SSc2Te (space group R3m, #160), neutral missing S atom, supercell of 28 atoms by mBEEF → density of states within about 0.4 eV of the Fermi energy 0.466 states/eV per atom
Y8SiBi3Te4 (space group R-3m) by r²SCAN → density of states within about 0.4 eV of the Fermi energy 0.354 states/eV per atom
Sc4CSe3 (space group Cmmm), neutral Sc vacancy (12-fold site), 32-atom cell by HSE06 → density of states within about 0.4 eV of the Fermi energy 0.256 states/eV per atom
BaPtZn3 (space group I4mm, #107), neutral missing Zn atom (5-fold site), supercell of 25 atoms by HSE06 → density of states within about 0.4 eV of the Fermi energy 0.411 states/eV per atom
C2NbTa (space group P-6m2, #187), Cr dopant on a Nb site, 1 out of 8 by LDA → density of states within about 0.4 eV of the Fermi energy 0.446 states/eV per atom, DOS spin polarization near EF 4.13 %, largest single-site spin moment (m_max) 0.985 μ_B
Al8Mo2W (space group C2/m, #12), Ga dopant on an Al site (next to 8 Al, 3 Mo and 1 W), 1 out of 24 by r2SCAN+SOC → density of states within about 0.4 eV of the Fermi energy 0.176 states/eV per atom
Ni2PdS4 (space group I41/amd, #141), Mn dopant on a Ni site, 1 out of 8 by PBEsol → density of states within about 0.4 eV of the Fermi energy 0.539 states/eV per atom, DOS spin polarization near EF -8.41 %, cell spin magnetic moment 1.823 μ_B, largest single-site spin moment (m_max) 2.051 μ_B
Bi2HfPd9 (space group P4/mmm, #123), neutral Bi antisite on the Pd site (site 1 of 4), supercell of 24 atoms by HSE06 → density of states within about 0.4 eV of the Fermi energy 0.530 states/eV per atom
AuPd14Sc (space group P4/mmm, #123), neutral missing Pd atom (site 3 of 5), supercell of 32 atoms by BEEF-vdW → density of states within about 0.4 eV of the Fermi energy 1.352 states/eV per atom
Al2Fe3Ge (space group P63/mmc, #194) by HSEsol → density of states within about 0.4 eV of the Fermi energy 0.359 states/eV per atom, DOS spin polarization near EF -36.48 %, largest single-site spin moment (m_max) 2.542 μ_B
Ag2Co2CuRu (space group C2/m, #12) by PBEsol → density of states within about 0.4 eV of the Fermi energy 0.947 states/eV per atom, DOS spin polarization near EF -39.45 %, largest single-site spin moment (m_max) 1.850 μ_B
RhCo6Pt (space group P4/mmm) by PBEsol → density of states within about 0.4 eV of the Fermi energy 1.271 states/eV per atom, DOS spin polarization near EF -43.19 %, largest single-site spin moment (m_max) 1.752 μ_B
In3La3RhSi2 (space group P31m, #157) by TM → density of states within about 0.4 eV of the Fermi energy 0.446 states/eV per atom
Si3Zr5 (space group P-31m, #162), Ge dopant on a Si site, 1 out of 18 by MS-B86bl → density of states within about 0.4 eV of the Fermi energy 0.497 states/eV per atom
AgAu2 (space group Cmcm, #63) by HSE06 → density of states within about 0.4 eV of the Fermi energy 0.228 states/eV per atom
Pt3Ti5 (space group Cmmm, #65) by r2SCAN+SOC → density of states within about 0.4 eV of the Fermi energy 1.143 states/eV per atom